Computed values

Ta6C2N [P312] was studied in GGA-PBEsol (remark: doubtful: it includes the strain energy of another functional's geometry), where its energy of mixing from Ta2N and Ta2C in the P-31m structure equals -15.54 meV/atom.